## bare GaAs (110) substrate, surface Ga atom (bonded to 3 As, and to O of the adsorbate; 0.5 Å below the adsorbate-free surface's top heavy atom; one of 2 alike) beside the adsorbed product of the step MoO2Cl2 → MoO2Cl* + Cl*, coverage 0.74 per nm²
HSE06 ΔSCF on r2SCAN+rVV10 geometries results
remark: its lab check passed, but had no case like this; the product may have lower forms
core-level Ga 2p3/2 binding-energy shift (relative to the substrate's own line): 0.09 eV

## amorphous SiO2 surface with an OH density of 4.1 nm⁻², reaction O-H* + Hf(MeCp)2Me(OMe) → O-Hf(MeCp)2Me* + MeOH (Hf(MeCp)2Me(OMe) = methoxo(methyl)bis(methylcyclopentadienyl)hafnium) at a full inhibitor layer of bis(dimethylamino)dimethylsilane (bound by SiMe2(NMe2)2 + H* → SiC4H12N* + C2H7N; 2.1 per nm²), less one molecule per cell,, 1.45 nm² cell
r2SCAN+rVV10 results
remark: one patch of a glass that a learned potential made; the reference layer relaxed to a lower form; the slab has a lower form
Bader charge of the reacting H atom at the transition state: 0.65 e
Bader charge of the reacting Hf atom at the transition state: 2.27 e

## diamond cubic silicon (Fd-3m), Ge interstitial, net spin 0 μB at charge +2 and 1 μB at charge +1
r2SCAN results
remark: one charge is never the lowest (negative U); such barriers missed their lab check, and real ones can be far lower
classical capture barrier from the configuration-coordinate curves (hole capture at charge +1): 0.08 eV

## GaF3(01-12) at its fivefold site, ligand transfer F* + SiCl2(CH3)2 → Cl* + SiFCl(CH3)2, which hands Cl to a top Ga atom (originally bonded to 5 F), 2.01 nm² cell
transition-state theory on ωB97M-V//r2SCAN+rVV10 results
remark: r2SCAN+rVV10 missed its lab check on barriers
log10 of the rate of crossing the barrier in s⁻¹ (from the gas at 1 Torr, per free site, 350 °C): 4.4
log10 of the rate constant of crossing the barrier in s⁻¹ (from the adsorbed state, 150 °C): 7.1
log10 of the rate constant of crossing the barrier in s⁻¹ (from the adsorbed state, 250 °C): 8.1
log10 of the rate constant of crossing the barrier in s⁻¹ (from the adsorbed state, 350 °C): 8.8

## silver (Ag) (Fm-3m), substitutional Fe on the Ag site at the maximum of the generalized stacking fault energy (GSFE) curve for 1/6[11-2] slip on the (111) plane
RPBE on r2SCAN geometries results
remark: not checked against measurements
segregation energy (on the site nearest the fault plane, negative if bound): 0.019 eV
segregation energy (on the lowest site near the fault, negative if bound): 0.001 eV

## B segregated to the Σ11 (113)[1-10] symmetric tilt GB in face-centred cubic Rh, interstitial, 8.35 solute atoms per nm²
r2SCAN results
shortest B-Rh distance: 2.09 Å
Bader charge of the B solute: 0.28 e
expansion normal to the boundary, relative to the clean one: 0.36 Å

## bare amorphous InGaZnO4, reaction Ta(NMe2)5 → Ta(NMe2)4* + NMe2* (dissociative adsorption), 1.16 nm² cell
r2SCAN+rVV10 results
remark: one patch of a glass that a learned potential made; other bonds change too
length of the new Ta-O bond in the product: 1.88 Å
length of the new N-Ga bond in the product: 1.89 Å

## N substituting for O at the 180° domain wall on (010) in ferroelectric orthorhombic (Pca2_1) ZrO2, with the tetragonal pattern reversed and the polar layers in register, which is locally Pbca, charge -1, defect at (0.25, 0.75, 0.25) of the non-polar parent's cell, 3-fold O site, one defect per 54 Å² of wall
r2SCAN on r2SCAN+rVV10 geometries results
remark: not checked against measurements; uncorrected for its images' field, which can attract the wall
binding energy to the wall (positive if they attract): 0.058 eV
size of its energy difference between the two domains: 0.000 eV

## elementary step SiBr2I* → SiBr2* + I* over the silicon-terminated (021) facet of C49-phase TiSi2 (axis convention a < c < b)
rev-vdW-DF2 results
remark: not checked against measurements; the surface itself rearranges; a bond is so stretched that an adsorbate may be little more than its pieces
reaction energy (each species adsorbed separately): -0.57 eV

## (2×1)-reconstructed Ge(100) surface with each dimer capped by one OH and one H and all OH on the same side of the row, band of the antisymmetric Hf-N stretch of N bonded to two C and Hf (mixed with the rock of CH3 bonded to N; skeletal bend at N bonded to two C and Hf; one mode per cell) at the reacting site after the step O-H* + Hf(NEtMe)4 → O-Hf(NEtMe)3* + HNEtMe, 1.3 nm² cell
r2SCAN+rVV10 results
remark: the product may have lower forms
mean length of the stretching bonds: 2.050 Å
Cartesian force constant between the bond's two atoms (along the bond): 16.7 eV/Å²
share of the named motion in the band: 37 %

## wurtzite ZnO (P63mc), Cu on Zn's site, charge +1, spin 1, about C1 symmetry, nucleus: Zn with 4 O at 1.95 to 2.04 Å, 3.21 Å from the atom with the most spin
r2SCAN on HSE06 geometries results
quadrupole coupling eQVzz/h of ⁶⁷Zn: 11.2 MHz
net spin on the atom (in its Voronoi cell): 0.009 electrons

## the reaction Ru(CH3)F4* + H* → RuF4* + CH4* on Ru(0001)
RPBE//rev-vdW-DF2 results
remark: this method puts whole depositions too far uphill
reaction energy (each species adsorbed separately): -0.26 eV

## AlMo3 (Pm-3n), V_Al–Cl complex, Cl next to 11 Mo
r2SCAN results
vibrational energy ħω of Cl in the fixed host (lowest of three modes): 14 meV
vibrational energy ħω of Cl in the fixed host (middle of three modes): 16 meV
vibrational energy ħω of Cl in the fixed host (highest of three modes): 27 meV

## lone Ru adatom on the Mo-alloyed W(110) surface, with Mo in 25% of top-layer sites
r2SCAN+rVV10 results
remark: not checked against measurements; the added element's arrangement is assumed
hopping diffusion barrier in the easiest direction: 1.004 eV

## Pca2_1 ZrO2 (101) slab in vacuum (8 cation layers), polar axis c, bare
r2SCAN+rVV10 results
remark: not checked against measurements; it may have no barrier to the lower form; only metastable
mean bond length of O bound to 2 cations (at the polarization's positive face): 2.02 Å
mean Bader charge of O bound to 2 cations (at the polarization's positive face): -1.28 e
mean bond length of O bound to 3 cations (at the polarization's positive face): 2.15 Å
mean Bader charge of O bound to 3 cations (at the polarization's positive face): -1.32 e

## (0001)-oriented β-Si3N4 with 6.0 NH2 and 6.0 NH surface species per nm², band of the antisymmetric N-H stretch of weakly hydrogen-bonded NH2 bonded to Si (one mode per cell) at the reacting site after the step N-H* + SiMe2(NMe2)2 → N-SiMe2(NMe2)* + HNMe2, 1.5 nm² cell
PBEsol results
remark: not checked against measurements; the product may have lower forms
infrared intensity (per cell, field normal to the surface): 15 km/mol

## gas-phase dissociative ionization e⁻ + SiCl3(OPh) → SiCl2(OPh)⁺ + Cl + 2 e⁻
B2GP-PLYP-D3(BJ)//ωB97X-D3(BJ) results
remark: not checked against measurements
thermochemical threshold energy at 0 K: 11.95 eV

## gas-phase reaction MoH2Cp2 + C6H5OH → MoH(OC6H5)Cp2 + H2, second reactant: a molecular model of a phenolic hydroxyl; surface modeled: an oxidised carbon mask, or a resist
ωB97X-D3(BJ) results
Mo-H distance (reacting bond in the first reactant): 1.67 Å
Mo-H Mayer bond order (reacting bond in the first reactant): 0.84
Hirshfeld charge on the Mo in the first reactant: 0.35 e
H-O distance (reacting bond in the second reactant): 0.96 Å
H-O Mayer bond order (reacting bond in the second reactant): 0.96

## alpha-gallium nitride, complex formed by a H interstitial and an Al-for-Ga substitution, charge +1, atom: Ga with 4 N at 1.88 to 2.43 Å and 1 H at 1.92 Å, 1.9 Å from the defect
PBEsol ΔSCF on r2SCAN geometries results
remark: such values missed their lab check, which had only other elements
core-level Ga 2p binding-energy shift (relative to the perfect crystal): 1.13 eV

## bixbyite In2O3 (Ia-3), Ti on In's site next to a vacancy of In, charge -1, spin 1/2, on the In site with 6 O at a mean 2.18 Å and the In site with 6 O at a mean 2.19 Å, about C1 symmetry, nucleus: Ti with 6 O at 1.82 to 2.22 Å, part of the defect, 5.28 Å from the atom with the most spin
r2SCAN on HSE06 geometries results
remark: this charge is never the stable one
net spin on the atom (in its Voronoi cell): 0.000 electrons

## bare α-Al2O3(0001), Cl atom (bonded to Ti, and to Al of the surface; Cl-Ti 2.66 Å, Cl-surface Al 2.21 Å; one of 2 alike) of intact adsorbed TiCl4, coverage 0.73 per nm²
r2SCAN+rVV10 results
remark: partly dissociated, with a bond stretched by over 18%
height above the adsorbate-free surface's top heavy atom: 2.4 Å

## polar orthorhombic Pca2_1 phase of HfO2 with 12.5% of its cations replaced by Al plane by plane in adjacent planes normal to its a axis and 3.12% of its O sites vacant for charge compensation, stress-free, Hf28Al4O62 cell, single domain, axis 1 the long one and 3 along the polarization as counted from fluorite
LDA results
remark: not checked against measurements
elastic constant C44: 86 GPa
elastic constant C55: 45 GPa
elastic constant C66: 101 GPa

## C2H2 on Hf/N-terminated HfN(100)
detailed balance with unit sticking on RPBE//rev-vdW-DF2 results
remark: the same calculation in rev-vdW-DF2 missed its lab check on binding energies; the program warned about an electronic state
log10 of the desorption rate constant in s⁻¹ (200 °C): 1.3
log10 of the desorption rate constant in s⁻¹ (300 °C): 3.9
log10 of the desorption rate constant in s⁻¹ (400 °C): 5.7

## one additional H atom incorporated in an amorphous Ti35Si22N43 matrix, in one cell, at the most stable site, with nearby atoms Ti 1.82, Ti 1.90, Ti 2.07 Å away
r2SCAN results
remark: a learned potential made the glass
Bader charge of H: -0.58 e
rough partial volume of H: 1.1 Å³
change in the cell's magnetic moment on adding H: 0.07 μB
largest displacement of a host atom (one of Ti): 0.07 Å

## interstitial H in amorphous Ga-Zn oxide (Ga:Zn = 1:2), 156-atom sample no. 1
HSE06 (relaxed in HSE06) + transition-state theory with r2SCAN prefactors results
remark: a learned potential made the glass; the activation energy is too high, to judge by measurements
activation energy of the defect's diffusivity (charge +1, 100 to 400 °C): 1.19 eV
log10 of the diffusivity's Arrhenius prefactor in cm²/s (charge +1, 100 to 400 °C): -2.0

## P6_3mc GaN with a substitutional O_N concentration of 9.2×10²⁰ cm⁻³ (2.08% of N sites), periodic array of neutral dopants, at the undoped r2SCAN lattice, no spin-orbit coupling
TASK on r2SCAN geometries results
remark: not checked against measurements
Fermi level above the conduction band edge (undoped host with as many electrons in jellium): 1.161 eV

## reaction 9/2 [Cu(Me-amd)]2(g) + 9 [Al(CH3)2Cl]2(g) → Cu9Al4(s) + 9 Al(Me-amd)Cl2(g) + 5 Al(CH3)3(g) + 21 CH3(g), Me-amd: N,N'-dimethylacetamidinate
optB88-vdW//rev-vdW-DF2 results
remark: this method missed its lab check, putting depositions too far uphill
electronic reaction energy: 29.65 eV
reaction free energy with each gas at 1 bar (200 °C): 10.80 eV
reaction free energy with each gas at 1 bar (300 °C): 7.34 eV
reaction free energy with each gas at 1 bar (400 °C): 3.95 eV

## RhYGe (Pnma), r2SCAN structure, axes b < a < c
PBEsol results
ballistic conductance per area (across the (111) plane): 0.368 ×10¹⁵ S/m²

## gaseous B(SMe)3, name: tris(methanethiolato)borane
ωB97X-D3(BJ) results
zero-point energy: 3.369 eV

## 4H-silicon carbide, complex formed by the C self-interstitial and a B-for-Si substitution, 4H polytype, charge -1, on the Si site with 4 C at 1.88 to 1.89 Å, atom: C with 1 B at 1.57 Å and 3 Si at 1.83 to 1.93 Å, 1.6 Å from the defect
r2SCAN results
Bader charge of C (ground state): -2.68 e
change in the Bader charge of C (from the perfect crystal): 0.05 e

## AlN (P63mc), ordered alloy with Y on 1 of 8 Al sites, wurtzite structure, neutral Al7YN8 cell of symmetry P3m1, in tension along [0001], other stresses relaxed
PBEsol results
true tensile stress (at 13% tensile strain): 29.4 GPa
true tensile stress (at 13.4% tensile strain): 29.6 GPa
true tensile stress (at 13.8% tensile strain): 29.7 GPa
true tensile stress (at 14.1% tensile strain): 29.8 GPa

## uncovered Mo(110) surface, reaction MoF6 → MoF5* + F* (dissociative adsorption), 1.12 nm² cell
r2SCAN+rVV10 results
remark: a structure isn't fully relaxed; other bonds change too; the saddle covers only a later part of the step
zero-point correction to the transition-state energy (relative to the separated reactants): -0.02 eV